YScAu2Ge2 (#156) by SCAN => density of states within about 0.2 eV of the Fermi energy 0.335 states/eV per atom